| Crystal | Functional | Remark | Result |
|---|---|---|---|
| hexagonal PdTe (101̄0) on top of cubic ZnSe (110) | r2SCAN+rVV10 | this method failed a lab check: work of separation | work of interfacial separation 0.575 J m⁻² |
| Pmn21 Cu2MgSiSe4(010) on I-42d CuGaSe2(101) | r2SCAN+rVV10 | - | work of interfacial separation 0.276 J m⁻²; minimum interfacial distance 2.41 angstrom; interface dipole potential -0.211 eV |
| hexagonal CaAgP (101̄0) on top of rhombohedral Al₂O₃ (0001) | r2SCAN+rVV10 | - | work of interfacial separation 1.83 J m⁻²; minimum interfacial distance 2.28 angstrom; interface dipole potential 0.0260 eV |
| orthorhombic Ag₃PSe₄ (010) on top of cubic Ge (111) | r2SCAN+rVV10 | - | work of interfacial separation 0.995 J m⁻²; minimum interfacial distance 2.34 angstrom; interface dipole potential 0.404 eV |
| cubic Ir (111) on top of hexagonal Nb₅N₆ (0001) | r2SCAN+rVV10 | - | work of interfacial separation 3.19 J m⁻²; minimum interfacial distance 2.76 angstrom; work function of Ir minus that of Nb₅N₆ 2.13 eV |
| tetragonal PrOI (001) on top of tetragonal BaTiO₃ (100) | r2SCAN+rVV10 | - | work of interfacial separation 0.411 J m⁻²; minimum interfacial distance 3.15 angstrom; interface dipole potential -0.952 eV |
| Cmcm BaZnOS(010) on Amm2 BaTiO3(100) | r2SCAN+rVV10 | - | work of interfacial separation 0.620 J m⁻²; minimum interfacial distance 2.60 angstrom; interface dipole potential -0.382 eV |
| fcc Au (111) on top of trigonal BaSb₂O₆ (101̄1) | r2SCAN+rVV10 | this method failed a lab check: work of separation | work of interfacial separation 0.742 J m⁻² |
| hexagonal MoS₂ (0001) on top of trigonal MgCl₂ (0001) | r2SCAN+rVV10 | - | work of interfacial separation 0.227 J m⁻²; minimum interfacial distance 3.50 angstrom; interface dipole potential 0.0797 eV |
| cubic TiN (100) on top of tetragonal PrOI (001) | r2SCAN+rVV10 | this method failed a lab check: work of separation | work of interfacial separation 0.421 J m⁻² |
| P-6m2 WN(0001) on P63/mmc La(0001) | r2SCAN+rVV10 | - | work of interfacial separation 4.91 J m⁻²; minimum interfacial distance 2.29 angstrom; work function of WN minus that of La 3.78 eV |
| I4mm BaSrTi2O6(110) [perovskite (100)] on P4mm PbTiO3(100) | r2SCAN+rVV10 | - | work of interfacial separation 2.75 J m⁻²; minimum interfacial distance 1.95 angstrom; interface dipole potential -2.80 eV |